{"formula": "gaseous Te(OH)(OEt)", "case": "name: ethoxo(hydroxo)tellurium", "xc": "ωB97M-V//ωB97X-D3(BJ)", "Te 5p character of the orbital vacated on vertical ionization [%]": 88, "O 2p character of the orbital vacated on vertical ionization [%]": 8, "root-mean-square orbital radius r_rms of the electron removed by vertical ionization [Å]": 1.6}
{"formula": "gaseous ZnEt(SMe)", "case": "name: ethyl(methanethiolato)zinc", "xc": "r2SCAN-D4//ωB97X-D3(BJ)", "remark": "not checked against measurements", "vertical ionisation energy (VIE) [eV]": 8.46, "adiabatic ionization energy [eV]": 8.33, "adiabatic electron affinity [eV]": 0.10, "vertical photodetachment energy of the anion [eV]": 1.06}
{"formula": "Ru(0001)-p(2×2)-O (θ = 1/4, hcp sites)", "case": "surface Ru atom (bonded to O and 9 Ru, and to Cl of the adsorbate; 1.1 Å below the adsorbate-free surface's top heavy atom; one of 2 alike) beside reacted MoOCl4 (split into Cl3MoO (on O and Ru) and Cl (on Ru)), coverage 0.99 × 10¹⁴ cm⁻²", "xc": "r2SCAN ΔSCF on r2SCAN+rVV10 geometries", "remark": "its lab check passed, but had no case like this; other products may be lower", "Ru 3d5/2 BE (vs. E_F, one-point calibration to experiment) [eV]": 280.15, "Ru 3d5/2 relative binding energy (substrate line set to zero) [eV]": 0.16, "Ru 3d5/2 initial-state shift vs. the substrate line [eV]": 0.23, "final-state relaxation term in BE(Ru 3d5/2) − BE(substrate Ru 3d5/2) [eV]": -0.07}
{"formula": "InGaZnO4 (amorphous)", "case": "24 In atoms, quenched structure 4, no defects", "xc": "LAK on r2SCAN geometries", "remark": "such values missed their lab check, which had only other elements; a learned potential made the glass", "site-averaged absolute value of C_Q for ¹¹⁵In (all In sites) [MHz]": 184, "mean indium-115 quadrupolar coupling magnitude C_Q for the 12 atoms with 5 oxygen nearest neighbours [MHz]": 210, "mean indium-115 quadrupolar coupling magnitude C_Q for the 10 atoms with 6 oxygen nearest neighbours [MHz]": 154}
{"formula": "electron-impact ion-pair formation from gas-phase MoBr(CO)2 giving Mo(CO)2⁺ and Br⁻", "xc": "CCSD(T)//ωB97X-D3(BJ)", "remark": "not checked against measurements; a ground state's spin is unsure", "0 K thermochemical threshold energy [eV]": 7.27}
{"formula": "(101)-oriented α-cristobalite SiO2 with single ≡Si–OH groups at a surface concentration of 4.9 nm⁻²", "case": "reaction O-[C3H9Si]* + MoO2Cl2 → O-MoOCl2(O[C3H9Si])* at a full inhibitor layer of (dimethylamino)trimethylsilane (bound by SiMe3(NMe2) + H* → SiC3H9* + C2H7N; 2.5 per nm²), less one molecule per cell,, in-plane cell area 1.63 nm², pressure of the gas 10 Pa", "xc": "transition-state theory on optB88-vdW//r2SCAN+rVV10", "remark": "not checked against measurements; with estimated vibrations", "log10[k(400 °C)/s⁻¹] for the adsorbed precursor state reacting": -3.6}
{"formula": "CH3CHNCH3(ads) → CH3CNCH3(ads) + H(ads) on Al-terminated θ-phase CuAl2(001)", "xc": "harmonic transition-state theory on rev-vdW-DF2", "remark": "this method missed its lab check on barriers", "lg(k_fwd/s⁻¹) at 200 °C": 2.8, "lg(k_fwd/s⁻¹) at 300 °C": 4.7, "lg(k_fwd/s⁻¹) at 400 °C": 6.0, "log10 of the reverse rate coefficient in s⁻¹ per surface site at 300 °C, for unit coverages of the reacting species": 9.5, "log10 of the probability of reaction per surface impingement from the gas at 300 °C": 0.0}
{"formula": "Al/Ni(111) (single adatom)", "xc": "RPBE", "minimum adatom–Ni distance in the ground-state adsorption geometry [Å]": 2.36, "height h at the preferred adsorption site, above the top atom of the clean surface [Å]": 1.84, "atoms-in-molecules (AIM) charge at the lowest-energy site [e]": 0.97, "absolute Hirshfeld spin moment of the adatom at its most stable site [μ_B]": 0.08, "relative energy of the hcp site with respect to the fcc site [eV]": -0.017}
{"formula": "the gas-phase reaction InCl2(NEt2) → InCl(NEt2) + Cl", "xc": "a collision-limit estimate on r2SCAN-D4//PBE0-D3(BJ)", "remark": "not checked against measurements", "log10 of an upper bound on the high-pressure rate constant in s⁻¹ at 200 °C": -21.2, "log10 of an upper bound on the high-pressure rate constant in s⁻¹ at 300 °C": -14.5, "log10 of an upper bound on the high-pressure rate constant in s⁻¹ at 400 °C": -9.8}
{"formula": "Al", "sg": "Fm-3m", "case": "(401) facet, stepped surface with (100) terraces, unreconstructed", "xc": "DFT-PBEsol", "remark": "not checked against measurements", "work function [eV]": 4.26, "experiment": "Al (Fm-3m): work function = 4.25 eV"}
{"formula": "Lu-substituted wurtzite Ga0.75Sc0.25N (4.17% cation-site substitution)", "case": "cell relaxed to zero stress, single Ga34Sc12Lu2N48 SQS, lowest-energy polarization inversion path found with no imposed uniformity, 48 f.u.", "xc": "DFT (LDA)", "remark": "not checked against measurements", "activation barrier for ferroelectric switching [meV per formula unit]": 87.8}
{"formula": "amorphous InGaZnO_x (In/Ga/Zn molar ratio 2/2/1)", "case": "Zn atom (neighbours O at 1.98, 1.99 and 2.23 Å; H at 1.65 Å; nearest metal Ga at 3.10 Å; 1.65 Å from the defect) at interstitial H (charge -1; as H on metal; nearest metals Zn at 1.6 Å, In at 2.0 Å, In at 3.3 Å, Ga at 3.4 Å and In at 3.6 Å)", "xc": "DFT-r2SCAN", "remark": "such values missed their lab check; a learned potential made the glass; usually not the lowest form at this charge; includes a lasting rearrangement of the glass; the sign means little, as η is near 1", "⁶⁷Zn quadrupolar coupling constant C_Q [MHz]": 16.4, "electric-field-gradient (EFG) asymmetry η": 0.96}